Calculations on anatase TiO2 (101) (bulk I41/amd, free-standing slab, 4 cation layers) (cell: 2×1, cell area: 39 Å², H2O uptake: 5 per face per cell) with r2SCAN on r2SCAN+rVV10 geometries (remark: not checked against measurements; these methods wrongly put other TiO2 phases below rutile) yield a relative energy (bulk P42/mnm rutile plus free H2O at 0 K taken as zero) of -323.9 meV per cation and an E_bulk(parent crystal) − E_bulk(rutile, P42/mnm) of -42.5 meV per cation.